Computed values

Calculations on the reaction N-H* + InMe3 → N-InMe2* + CH4 (first ligand exchange) on mixed NH2- and H-terminated Si(100)-(2×1), one of each on every dimer, NH2 all on one side of the dimer row (surface cell area 1.18 nm²) with rev-vdW-DF2//r2SCAN+rVV10 (remark: not checked against measurements) yield a reactant adsorption energy (negative if bound) of -0.84 eV, an E_rxn (separated products vs. separated reactants) of -1.35 eV, a reaction energy from separated reactants to adsorbed products, before desorption of -1.51 eV and a ΔE_des of the gaseous product of 0.16 eV.